DFT results

When InGa2P3 (P3m1, #156) ((11-20)-plane biaxial strain: -3.6%, cell clamped out of plane) is calculated with DFT-PBE, the frequency of the lowest Γ-point optical mode (negative values denote imaginary frequencies) is 49.30 1/cm.

We ran LAK on Hg6SSe5 (P3m1) (remark: doubtful: it includes the strain energy of another functional's geometry) and found that its ΔHf is -0.1 eV atom⁻¹.

When ZrTe5 (Cmcm, #63) (+3% strain applied along the [100] axis) is calculated with PET-OMat-S+D3(BJ) (machine-learned potential), the E_strained − E_unstrained is 4.601 meV atom⁻¹ and the axial stress under uniaxial loading (tensile positive) is 1.642 GPa.

We ran HSE06@PBE on SiC7 (P-43m, #215) ((001)-plane biaxial strain: +2%, cell clamped out of plane) and found that its theoretical smallest valence-to-conduction band gap at the same k-point is 3.630 eV.

When MnVO2S2 (Pm, #6) (at 4 GPa) is calculated with DFT-PBEsol, the V/N is 12 Å3/atom.

When SnWTe8 (P422) is calculated with PET-OMat-S (machine-learned potential), the Voigt–Reuss–Hill shear modulus is 7.87 GPa, the Young's modulus E in the Hill approximation is 20.36 GPa, the C11 is 46.50 GPa, the C12 is 11.92 GPa, the C13 is 1.33 GPa and the C33 is 31.36 GPa.

We ran DFT-PBE on CuO (Fm-3m, #225) and found that its density of states within about 0.2 eV of the Fermi energy is 0.727 states/eV per atom and its ⟨vF⟩ is 4.656 10⁵ m/s.

We ran PET-OMat-S+D3(BJ) (machine-learned potential) on MgZnSe2 (P3m1) (+1.5% uniaxial strain along [11-20]) and found that its V/N is 24 Å3/atom.